B3LYP-D4/C-PCM gives the first transition state in the aqueous oxidation of the Si-H bond of Si(SiH3)(OH)2-H (a cluster model of silicon) by H2O2 with NH3 (3 further explicit waters, etchant at 1 mol/L, its parts already together, multistep oxidation; at this point: Si-O forms) a Si-H bond distance (bond to the leaving group) of 1.506 angstrom, an imaginary frequency magnitude of 100 cm-1, a forming Si–O bond distance of 2.340 angstrom and an angle between the incoming and leaving groups at the reaction center of 176 °.